{"compound": "Ni2AuF6", "space_group": "C2/m", "method": "r2SCAN+U", "largest atom-resolved magnetic moment [Bohr magnetons]": 1.71, "volume magnetization μ0M [T]": 0.30, "energetic preference for ferromagnetism over the lowest-lying alternative ordering [meV per magnetic atom]": 4.3}
{"compound": "KCrSnO4", "space_group": "Pm, no. 6", "method": "r2SCAN", "crystallographic density Dx [g/cc]": 4.40, "energy above the lowest-energy combination of other phases [meV atom⁻¹]": 11, "cohesion energy [eV per atom]": 4.76}
{"compound": "NbCo3B2", "space_group": "P6/mmm, no. 191", "method": "r2SCAN", "rigidity modulus [GPa]": 176, "Young's modulus (Y) [GPa]": 439}
{"compound": "Ba5Mo2Tc2O15", "space_group": "P-3m1", "method": "r2SCAN+U", "net spin moment [μ_B/atom]": 0.0}